Simulation summary

| Compound | Symmetry | System | Functional | Remark | Result |
|---|---|---|---|---|---|
| orthorhombic Sn2In2CuAgS8 | Imm2 | conduction electrons | r2SCAN + spin-orbit coupling | The undoped crystal's own electrons and holes change the coefficient by 10 μV/K or more up to 10¹⁸ per cm³ at 900 K, and the second set's often at heavier doping and lower temperature too. Those values hang on the gap, and on giving electrons and holes the same relaxation time. r2SCAN usually makes a gap too narrow. HSE06 gives these bands a gap of 1.38 eV | S (300 K, doping 1e+18 cm⁻³) -285 uV/K; S (300 K, doping 1e+19 cm⁻³) -119 uV/K; S (300 K, doping 1e+20 cm⁻³) -79 uV/K |
| defect chalcopyrite Ga2HgSe4 | - | - | r2SCAN+rVV10 | - | mean on-site force constant Φ_ii of Hg 73 N/m; mean on-site force constant Φ_ii of Ga 156 N/m; mean on-site force constant Φ_ii of Se 129 N/m |
| monoclinic CsSrN9 | C2/c | - | DFT (r2SCAN) | - | high-frequency dielectric constant 2.79; lattice contribution to the static dielectric constant 4.29; RI 1.67; birefringence 0.325; sub-gap reflectivity R 0.063; electronic polarizability 16.3 Å³ per formula unit |
| Mg4P6ON12 | I-43m | - | DFT (r2SCAN) | - | root-mean-square displacement of Mg along one axis at 298 K 0.073 Å; root-mean-square displacement of P along one axis at 298 K 0.053 Å; root-mean-square displacement of O along one axis at 298 K 0.073 Å; root-mean-square displacement of N along one axis at 298 K 0.067 Å |
| Th3P4-type Nd3S4 | - | - | DFT (r2SCAN) | - | maximum phonon frequency 287 1/cm |
| monoclinic CrMn5O8 | C2/m | at T = 300 K | r2SCAN+U | - | cubic anharmonicity of the forces at classical thermal amplitudes as a percentage of the harmonic term 16; four-phonon share of heat-carrying phonon scattering in per cent 4; off-diagonal contribution to lattice thermal conductivity in percent 3 |
| monoclinic K2SbCO7P | P21/m | - | DFT (r2SCAN) | without LO-TO splitting | ω_max(Γ) 1679 1/cm |
| monoclinic AuSbTe | C2/c | at T = 300 K | r2SCAN+rVV10 | - | κ_lat 2.4 W/m·K; lattice contribution to thermal conductivity in the isotopically pure limit 2.4 W/m·K; lattice thermal conductivity including grain-boundary scattering (100 nm grains) 1.6 W/m·K; lattice thermal diffusivity α_L 1.6 mm²/s; ρc_v 1.49 MJ/(m³ K); heat-capacity-weighted anharmonic linewidth (% of frequency) 1.1 |
| Sr2ZnGe2O7 | P-421m | - | DFT (r2SCAN) | signs depend on the cell's orientation | d14 3.8 pC/N; d36 -0.9 pC/N |
| monoclinic Ru2Ag2O7 | C2/m | - | DFT (r2SCAN) | without LO-TO splitting | ω_max(Γ) 811 1/cm |
| rhombohedral SnS2 | R-3m | - | r2SCAN + spin-orbit coupling | - | intrinsic S at T = 900 K (DOS scattering model) -917 uV/K |
| monoclinic Sr3B2S6 | C2/c | - | DFT (r2SCAN) | - | specific heat c_v at 298 K 0.481 kJ/(kg K) |